Calculated properties

* Co4Ni (I4/m): r2SCAN largest atomic moment 1.97 μB, magnetisation 1.76 T, size of the spin polarisation at Fermi level 71 %, lead of parallel spins over the best other order 137 meV per magnetic atom; vs expt.: Ni0.2Co0.8 (alloy, hcp, P63/mmc): saturation magnetisation 1.635 T
* Zn3O2Te (P21, monoclinic): r²SCAN+rVV10 net moment 0.0 μB/atom